First-principles data

Crystal	Space group	System	Functional	Remark	Result
β-silicon nitride	P6_3/m, hexagonal	interstitial Fe atom (Fe_i), total magnetization (μB): 2 for q = 0, 3 for q = -1, metastable minimum for q = -1	HISS	such values missed their lab check	E_abs for electron photoemission to the conduction band from q = -1 (vertical) 2.58 eV; Eem for hole capture at q = -1 (vertical, if radiative) 4.05 eV
RuAl(110) with a terrace Br coverage of 1.0 nm⁻²	-	etch step *Al + *Br → AlBr(g) (the Al is an adatom, and takes Br from the terrace), periodic surface cell, 1.00 nm² in area	transition-state theory on RPBE//r2SCAN+rVV10	not checked against measurements; its electronic state is in doubt; r2SCAN+rVV10's magnetism here may be an artefact; the products lie above the transition state	log10 of the rate constant for crossing the barrier (in s⁻¹) at 25 °C 6.8; log10 of the rate constant for crossing the barrier (in s⁻¹) at 250 °C 9.3; log10 of the rate constant for crossing the barrier (in s⁻¹) at 600 °C 10.6
Si(100)-(2×1) with two H atoms per dimer, one at each end	-	C atom (in C4H10AlO; bonded to 3 H and Al) of the adsorbed product of the step Si-H* + AlMe2(OiPr) → Si-AlMe(OiPr)* + CH4, surface coverage 0.85 nm⁻²	PBEsol ΔSCF on r2SCAN+rVV10 geometries	its lab check passed, but had no case like this; the product may have lower forms	C 1s XPS peak position on a binding-energy scale zeroed at the adsorbate-free surface's vacuum level and calibrated with one measured line 288.44 eV
glassy SiO2	-	one H2O molecule, guest in the most stable position of one cell, its centre 2.94 Å from the nearest atom of the empty glass, nearest guest–host pair H–O at 2.23 Å	PBE0-D3(BJ) on r2SCAN+rVV10 geometries	not checked against measurements; a learned potential made the glass	gas insertion energy E_ins (w.r.t. the free gas, negative for binding) -0.49 eV
the reaction Al(C2H5)(acac)* → Al(acac)* + C2H5* on Al-terminated θ-CuAl2(001)	-	acac: acetylacetonate	rev-vdW-DF2	-	dTS(Al-C), breaking bond 2.95 Å; ν_imag of the transition state (magnitude, slab frozen) 24 1/cm; Bader charge on the adsorbate in the transition state (net) -2.01 e; change in forward activation energy on including zero-point energy -0.05 eV
amorphous In-Ga-Zn oxide (In:Ga:Zn = 4:2:3)	-	O atom (bonded to 1 Ga and 3 Zn; 3.77 Å from the defect) at interstitial H (charge -1; as a hydroxyl; nearest metals In at 2.6 Å, In at 2.7 Å, In at 2.8 Å, In at 2.8 Å and Zn at 3.1 Å)	HSE06 on r2SCAN geometries	such values missed their lab check; a learned potential made the glass; it may ionize in a larger cell; metals trap two of the electrons, and in HSE06 such forms are almost never as stable as charge +1; includes a lasting rearrangement of the glass	¹⁷O quadrupolar coupling constant C_Q 2.94 MHz
Al2O3/SiO2 gate stack on Si(001)	-	Si atom (bonded to 4 O at 1.59 to 1.66 Å; 2.4 Å into the amorphous SiO2 from the Si/SiO2 interface at the channel's lower face) in a stack	PBEsol ΔSCF on HSE06 geometries	atoms' shifts narrowly missed their lab check; one small model of the interface; the frozen core made Si's shifts 12% too large in test molecules; includes this model's interface dipole	Si 2p BE shift (reference: mean Si⁰ peak position inside the Si layer) 3.77 eV; initial-state shift ΔEB of the Si 2p level relative to its mean in the interior of the silicon 1.81 eV; Si 2p final-state shift vs. the mean BE inside the Si layer 1.96 eV
gas-phase reaction SiCpH3 → SiH3 + Cp	-	-	a collision-limit estimate on PBE0-D3(BJ)	not checked against measurements	upper-bound log10 k(p→∞) at 200 °C, with k in s⁻¹ -12.6; upper-bound log10 k(p→∞) at 300 °C, with k in s⁻¹ -7.1; upper-bound log10 k(p→∞) at 400 °C, with k in s⁻¹ -3.3
SnF4(001) surface	-	ligand transfer F* + SiHCl(CH3)2 → Cl* + SiHF(CH3)2, which hands Cl to a top Sn atom (originally bonded to 6 F), periodic surface cell, 1.65 nm² in area	HSE06-D3(BJ)//r2SCAN+rVV10	r2SCAN+rVV10 missed its lab check on barriers; a higher saddle may lie on the way	activation barrier relative to the adsorbed state 0.69 eV; relative energy of the transition state, with the separated reactants as zero 0.41 eV; Ea,rev (from the adsorbed products) 1.61 eV
non-crystalline InGaZnO4	-	O atom (neighbours Ga at 1.79 Å (which has 4 O), Ga at 1.80 Å (4 O); 2.88 Å from the defect) at an O vacancy holding one H (charge -1; as H on metal; the missing O was bonded to 1 In, 1 Ga and 1 Zn; nearest metals Zn at 2.0 Å, In at 2.1 Å, Ga at 2.2 Å, Ga at 2.6 Å and Ga at 2.9 Å)	r2SCAN meta-GGA	such values missed their lab check; a learned potential made the glass; it may ionize in a larger cell; metals trap two of the electrons, and in HSE06 such forms are almost never as stable as charge +1	¹⁷O quadrupolar coupling constant C_Q -5.47 MHz; η (EFG) 0.89
CH3O(ads) → HCHO(ads) + H(ads) on the Ru(0001) surface	-	-	harmonic transition-state theory on r2SCAN+rVV10//rev-vdW-DF2	the same calculation in rev-vdW-DF2 missed its lab check on barriers	log10 kf(200 °C) in s⁻¹ 6.7; log10 kf(300 °C) in s⁻¹ 7.7; log10 kf(400 °C) in s⁻¹ 8.5; log10 of the reverse rate constant in s⁻¹ at 300 °C, per site at unit coverages 6.7
the gas-phase ion-pair formation e⁻ + NbCl5 → NbCl4⁺ + Cl⁻ + e⁻	-	-	PBE0-D3(BJ)//ωB97X-D3(BJ)	not checked against measurements	Eth (thermochemical, 0 K) 7.14 eV
cubic AlIn3As4	P-43m, cubic	Hf substitutional on In (Hf_In), ordered alloy, at the chemical-potential limit that minimizes the defect formation energy, μ_Hf = -1.63 eV and μ_In = 0 eV referenced to the elements	r2SCAN+rVV10 with HSE06 band edges + a hydrogenic model with r2SCAN's band mass	not checked against measurements	E_f(q = 0, EF = E_VBM) 1.90 eV
intermediate minimum on the potential energy surface for the gas-phase ligand exchange TiBr4 + Al(CH3)3 → Ti(CH3)Br3 + Al(CH3)2Br	-	in the singlet state, with the new bonds and those yet to be cleaved	ωB97X-D3(BJ)	-	aluminum–bromine distance for the bond that the reaction forms 2.36 Å; Al-Br Mayer bond order (bond formed by the reaction) 0.70
(100) facet of CoSi, Co/Si-terminated, with adsorbed NO	-	slab area 1.17 × 10⁻¹⁴ cm² per cell	rev-vdW-DF2	the surface itself rearranges	eΦ at an adsorbate coverage of 10.2 per nm² 5.46 eV; average net Bader charge on each adsorbate at 10.2 nm^-2 -0.58 e
amorphous HfO2 with 6.7 OH/nm²	-	reaction O-Hf(NMe2)3* + H2O → O-Hf(NMe2)2(OH)* + HNMe2 (co-reactant's ligand exchange; following O-H* + Hf(NMe2)4 → O-Hf(NMe2)3* + HNMe2; the grafted Hf is bonded to one O and one OH of the surface), slab model with a 1.19 nm² lateral cell	r2SCAN+rVV10	one patch of a glass that a learned potential made	transition-state interatomic distance of the H–N bond made in the reaction 1.31 Å; transition-state interatomic distance of the Hf–O bond made in the reaction 3.61 Å; TS bond length of the O–H bond that is cleaved 1.20 Å; TS bond length of the Hf–N bond that is cleaved 2.20 Å; lower bound on ν‡ (imaginary mode, absolute value) 508 1/cm